Computed values

[r2SCAN meta-GGA] TlAuS2 (thallium gold sulfide) (P4/mbm, no. 127): r2SCAN electronic dielectric constant = 9.45
[r2SCAN meta-GGA] α-lanthanum sesquisulfide: r2SCAN electronic dielectric constant = 6.90; vs experimental value: La2S3 (γ, Th3P4-defect structure, I-43d): electronic permittivity = 7
[r2SCAN meta-GGA] beta-magnesium dichloride: r2SCAN electronic dielectric constant = 2.79
[r2SCAN meta-GGA] Ca4PNCl2 (R-3m, no. 166): r2SCAN electronic dielectric constant = 4.97
[r2SCAN meta-GGA] LuKP2S6 (P312, no. 149): r2SCAN electronic dielectric constant = 4.06
[r2SCAN meta-GGA] cubic cesium lead tribromide (Pm-3m, no. 221): r2SCAN electronic dielectric constant = 4.27
[r2SCAN meta-GGA] cadmium diphosphide (CdP2) (Pna21, no. 33): r2SCAN electronic dielectric constant = 8.77; vs experimental value: CdP2 (tetragonal): electronic permittivity = 7.7 (single crystal, along c, 300 K, infrared reflectivity oscillator fit)
[r2SCAN meta-GGA] dilithium molybdate (Li2MoO4) (I-42d, no. 122): r2SCAN electronic dielectric constant = 2.88
[r2SCAN meta-GGA] α-boron trioxide (P3121, no. 152): r2SCAN electronic dielectric constant = 2.69
[r2SCAN meta-GGA] La2NiH6 (lanthanum nickel hydride) (P3m1, no. 156): r2SCAN electronic dielectric constant = 8.12
[r2SCAN meta-GGA] Fe2SeS3 (Pm, no. 6): r2SCAN electronic dielectric constant = 16.24
[r2SCAN meta-GGA] CsInBr3 (cesium indium bromide) (I4/m, no. 87): r2SCAN electronic dielectric constant = 5.02
[r2SCAN meta-GGA] CuZnGaS3 (copper zinc gallium sulfide) (C2221, no. 20): r2SCAN electronic dielectric constant = 6.64
[r2SCAN meta-GGA] tetragonal SrSnO3 (I4/mcm): r2SCAN electronic dielectric constant = 3.94
[r2SCAN meta-GGA] LiGaSe2 (I-42d): r2SCAN electronic dielectric constant = 5.33
[r2SCAN meta-GGA] Sr2CoH5 (strontium cobalt hydride) (P4/nmm, no. 129): r2SCAN electronic dielectric constant = 8.99
[r2SCAN meta-GGA] BiB2AsO6 (P21, no. 4): r2SCAN electronic dielectric constant = 2.21
[r2SCAN meta-GGA] beta-ruthenium tetraphosphide: r2SCAN electronic dielectric constant = 15.35
[r2SCAN meta-GGA] Cs2CaThO4 (cesium calcium thorium oxide) (Pnnm, no. 58): r2SCAN electronic dielectric constant = 3.67
[r2SCAN meta-GGA] VNa5O4F2 (P21, no. 4): r2SCAN electronic dielectric constant = 2.32
[r2SCAN meta-GGA] CaIn4Cl6 (calcium indium chloride) (P4/mnc, no. 128): r2SCAN electronic dielectric constant = 5.12
[r2SCAN meta-GGA] KTl3Cl4 (potassium thallium chloride) (Im-3m, no. 229): r2SCAN electronic dielectric constant = 4.49
[r2SCAN meta-GGA] KBe2H5 (potassium beryllium hydride) (C2, no. 5): r2SCAN electronic dielectric constant = 2.72
[r2SCAN meta-GGA] K2Li2TiS4 (potassium lithium titanium sulfide) (P42/mcm, no. 132): r2SCAN electronic dielectric constant = 3.57
[r2SCAN meta-GGA] cesium hexafluorohafnate (Cs2HfF6) (Fm-3m, no. 225): r2SCAN electronic dielectric constant = 2.06
[r2SCAN meta-GGA] Tl3TaS4 (thallium tantalum sulfide) (I-43m, no. 217): r2SCAN electronic dielectric constant = 6.53
[r2SCAN meta-GGA] AlSr2SbO6 (Fm-3m, no. 225): r2SCAN electronic dielectric constant = 3.64
[r2SCAN meta-GGA] Pb2SeS (R-3m): r2SCAN electronic dielectric constant = 15.86
[r2SCAN meta-GGA] Cu6TaVS8 (copper tantalum vanadium sulfide) (F-43m, no. 216): r2SCAN electronic dielectric constant = 6.29
[r2SCAN meta-GGA] Li2MgSiO4 (Pc): r2SCAN electronic dielectric constant = 2.58
[r2SCAN meta-GGA] double perovskite LuSr2SbO6 (P21/c, no. 14): r2SCAN electronic dielectric constant = 3.77
[r2SCAN meta-GGA] CsLuO2 (cesium lutetium oxide) (P63/mmc, no. 194): r2SCAN electronic dielectric constant = 3.93